First-principles data

r²SCAN+rVV10 run on tetragonal TcRb2I5Br (#107) finished: Tc-projected spin moment magnitude from a calculation with spin-orbit coupling = 2.21 μB
r²SCAN run on monoclinic Sr3V5S11 (strontium vanadium sulfide) (#15) finished: net magnetization = 0.37 Bohr magnetons per atom
r²SCAN run on ScCo5 (F-43m) finished: elastic constant C11 = 211 GPa, elastic constant C12 = 144 GPa, elastic constant C44 = 95.4 GPa
r²SCAN run on La2Pt3AuSb4 (P-4m2) finished: V/N = 23.5 Å^3/atom